[PET-OMat-S (machine-learned potential)] Ag2SiSe3 (P21/c), -2.4% uniaxial strain parallel to [010]: lowest optical phonon at the zone centre (negative if imaginary) = 19.79 cm⁻¹